Computed values

amorphous In-Ga-Zn oxide (In:Ga:Zn = 5:1:3), O atom (bonded to 3 In; 3.07 Å from the defect) at an O vacancy holding two H (charge 0; as two H on metals; the missing O was bonded to 3 In and 1 Zn; nearest metals In at 2.0 Å, In at 2.5 Å, Zn at 2.5 Å, In at 2.7 Å and In at 2.8 Å) by HSE06 on r²SCAN geometries (remark: such values missed their lab check; a learned potential made the glass; includes a lasting rearrangement of the glass) => nuclear quadrupole coupling constant C_Q of ¹⁷O 6.33 MHz
amorphous InGaO_x (In/Ga = 1/1), O atom (bonded to 2 In and 2 Ga; 3.90 Å from the defect) at an O vacancy holding one H (charge +1; as H on metal; the missing O was bonded to 3 In; nearest metals In at 2.0 Å, In at 2.2 Å, In at 2.5 Å, Ga at 3.4 Å and In at 3.4 Å) by r2SCAN (remark: such values missed their lab check; a learned potential made the glass) => nuclear quadrupole coupling constant C_Q of ¹⁷O -2.96 MHz, asymmetry ηQ of the quadrupole coupling tensor 0.85
amorphous InGaO_x (In/Ga = 3/1), O atom (bonded to 2 In and 1 Ga; to 3 In and 1 Ga without the defect; 2.47 Å from the defect) at an O vacancy (charge +2; the missing O was bonded to 3 In and 1 Ga; nearest metals In at 2.2 Å, Ga at 2.3 Å, In at 2.3 Å, In at 2.8 Å and Ga at 3.1 Å) by HSE06 on r²SCAN geometries (remark: such values missed their lab check; a learned potential made the glass) => nuclear quadrupole coupling constant C_Q of ¹⁷O 5.58 MHz
reduced-density amorphous InGaZnO₄ (ρ = 4.75 g cm⁻³), O atom (bonded to 1 In, 1 Ga and 1 Zn; 3.93 Å from the defect) at interstitial H (charge +1; as a hydroxyl; nearest metals Ga at 2.2 Å, Zn at 2.3 Å, Zn at 2.4 Å, In at 3.1 Å and Ga at 3.1 Å) by HSE06 on r²SCAN geometries (remark: such values missed their lab check; a learned potential made the glass; includes a lasting rearrangement of the glass) => nuclear quadrupole coupling constant C_Q of ¹⁷O 4.46 MHz
amorphous GaZnO_x (Ga/Zn = 2/1), O atom (bonded to 3 Ga; 3.87 Å from the defect) at interstitial H (charge +1; as a hydroxyl; nearest metals Ga at 2.4 Å, Zn at 2.5 Å, Zn at 2.5 Å, Ga at 2.7 Å and Ga at 2.8 Å) by LAK on r²SCAN geometries (remark: such values missed their lab check; a learned potential made the glass) => nuclear quadrupole coupling constant C_Q of ¹⁷O 4.02 MHz
amorphous InZnO_x (In/Zn = 1/3), O atom (bonded to 3 In and 1 Zn; 3.56 Å from the defect) at an O vacancy holding two H (charge +2; as one H on metal and a hydroxyl; the missing O was bonded to 1 In and 3 Zn; nearest metals Zn at 1.9 Å, Zn at 1.9 Å, In at 2.4 Å, Zn at 2.5 Å and Zn at 3.0 Å) by LAK on r²SCAN geometries (remark: such values missed their lab check; a learned potential made the glass) => nuclear quadrupole coupling constant C_Q of ¹⁷O -0.93 MHz
a-InGaZnO (In:Ga:Zn = 4:1:1), O atom (bonded to 3 In and 1 Zn; 3.28 Å from the defect) at an O vacancy holding one H (charge +1; as H on metal; the missing O was bonded to 2 In, 1 Ga and 1 Zn; nearest metals In at 2.1 Å, Ga at 2.1 Å, In at 2.2 Å, Zn at 2.4 Å and Zn at 3.4 Å) by r2SCAN (remark: such values missed their lab check; a learned potential made the glass) => nuclear quadrupole coupling constant C_Q of ¹⁷O 2.07 MHz, asymmetry ηQ of the quadrupole coupling tensor 0.31
a-InGaZnO (In:Ga:Zn = 1:2:1), O atom (bonded to 1 In and 2 Ga; 3.07 Å from the defect) at an O vacancy holding two H (charge +2; as one H on metal and a hydroxyl; the missing O was bonded to 1 In, 2 Ga and 1 Zn; nearest metals Zn at 1.8 Å, In at 2.0 Å, Ga at 2.4 Å, Ga at 2.8 Å and Ga at 3.2 Å) by HSE06 on r²SCAN geometries (remark: such values missed their lab check; a learned potential made the glass; includes a lasting rearrangement of the glass) => nuclear quadrupole coupling constant C_Q of ¹⁷O 6.00 MHz
a-InGaZnO (In:Ga:Zn = 1:1:2), O atom (bonded to 2 Ga and 1 Zn; 3.04 Å from the defect) at an O vacancy (charge +2; the missing O was bonded to 1 In, 1 Ga and 2 Zn; nearest metals Zn at 2.4 Å, In at 2.4 Å, Zn at 2.6 Å, Ga at 2.8 Å and Ga at 3.6 Å) by HSE06 on r²SCAN geometries (remark: such values missed their lab check; a learned potential made the glass; includes a lasting rearrangement of the glass) => nuclear quadrupole coupling constant C_Q of ¹⁷O 5.73 MHz
am-In₂O₃, O atom (bonded to 3 In; 3.30 Å from the defect) at an O vacancy (charge +2; the missing O was bonded to 4 In; nearest metals In at 2.2 Å, In at 2.5 Å, In at 2.9 Å, In at 3.0 Å and In at 3.6 Å) by HSE06 on r²SCAN geometries (remark: such values missed their lab check; a learned potential made the glass) => nuclear quadrupole coupling constant C_Q of ¹⁷O 6.26 MHz
a-InGaZnO (In:Ga:Zn = 3:1:2), O atom (bonded to 2 In and 2 Zn; 3.41 Å from the defect) at interstitial H (charge -1; as a hydroxyl; nearest metals Zn at 2.5 Å, Ga at 2.9 Å, In at 2.9 Å, Ga at 2.9 Å and In at 3.0 Å) by HSE06 on r²SCAN geometries (remark: such values missed their lab check; a learned potential made the glass; it may ionize in a larger cell; metals trap two of the electrons, and in HSE06 such forms are almost never as stable as charge +1; the sign means little, as η is near 1) => nuclear quadrupole coupling constant C_Q of ¹⁷O 1.45 MHz
amorphous In-Ga-Zn oxide (In:Ga:Zn = 1:3:2), O atom (bonded to 2 Ga and 1 Zn at 1.82 to 1.97 Å) (the lower in coupling of 2 such), defect-free, quenched sample 5 by r2SCAN (remark: such values missed their lab check; a learned potential made the glass) => nuclear quadrupole coupling constant C_Q of ¹⁷O 4.14 MHz, asymmetry ηQ of the quadrupole coupling tensor 0.63